compound; space group; theory; result
Mg3Pt2In; Cmmm; DFT (r2SCAN); ρλ along the worst axis 13.9 ×10⁻¹⁶ Ω m²
Zr₃Te₄; P6₃/m, hexagonal; r2SCAN+rVV10; N(E_F) with SOC 0.29 per eV per atom